First-principles data

Co3NiIr5Pt in Pm | r²SCAN | ρ_calc 17.49 g/cm3 | formation energy ΔEcp relative to the most competing phases 68 meV per atom | cohesive energy Ec 6.00 eV per atom | D(EF) 0.81 per eV per atom
PtCu22Au4 in F-43m | r²SCAN | ρ_calc 11.57 g/cm3 | formation energy ΔEcp relative to the most competing phases 37 meV per atom | cohesive energy Ec 3.91 eV per atom | D(EF) 0.33 per eV per atom
hexagonal VNb4N5 in #194 | r²SCAN | ρ_calc 7.75 g/cm3 | formation energy ΔEcp relative to the most competing phases 36 meV per atom | cohesive energy Ec 6.74 eV per atom | D(EF) 0.09 per eV per atom
rhombohedral Ta3HfLaCa3O14 in #166 | r²SCAN | ρ_calc 6.85 g/cm3 | formation energy ΔEcp relative to the most competing phases -5 meV per atom | cohesive energy Ec 7.11 eV per atom
Mn2FeAlO6 in R3 | r2SCAN+U | ρ_calc 4.91 g/cm3 | formation energy ΔEcp relative to the most competing phases 56 meV per atom
orthorhombic Ti2GeO5 in #74 | r2SCAN+U+rVV10 | ρ_calc 4.35 g/cm3 | formation energy ΔEcp relative to the most competing phases 45 meV per atom | D(EF) 0.02 per eV per atom
LaMn3AlN4 in P42/m | r²SCAN | ρ_calc 5.79 g/cm3 | formation energy ΔEcp relative to the most competing phases 56 meV per atom | cohesive energy Ec 5.02 eV per atom | D(EF) 0.15 per eV per atom
rock-salt ZnO | GGA-PBEsol | ρ_calc 6.97 g/cm3 | formation energy ΔEcp relative to the most competing phases 112 meV per atom [measured: density 6.91 g/cm³ (rock salt)]
orthorhombic Co3ZrGe3 in #62 | r²SCAN | ρ_calc 8.25 g/cm3 | formation energy ΔEcp relative to the most competing phases 57 meV per atom | cohesive energy Ec 4.81 eV per atom | D(EF) 0.10 per eV per atom
hexagonal InIr3B2 in #189 | r²SCAN | ρ_calc 15.20 g/cm3 | formation energy ΔEcp relative to the most competing phases 6 meV per atom | cohesive energy Ec 6.30 eV per atom | D(EF) 0.23 per eV per atom
LiGaO2 in Pna21 | r²SCAN | ρ_calc 4.21 g/cm3 | formation energy ΔEcp relative to the most competing phases -87 meV per atom | cohesive energy Ec 4.74 eV per atom [measured: density 4.17 g/cm³ (orthorhombic, single crystal)]
triclinic NO2 in #2 | rev-vdW-DF2 | ρ_calc 2.07 g/cm3 | formation energy ΔEcp relative to the most competing phases 116 meV per atom [measured: NO2 (solid, Im-3): density 1.979 g/cm³ (78 K)]